Computed values

| formula | system | functional | shortest bond from adsorbate O to surface Cu [Å] |
|---|---|---|---|
| CH3COOH on the clean Cu(110) surface | 0.93 intact molecules per nm² | vdW-DF2 | 2.15 |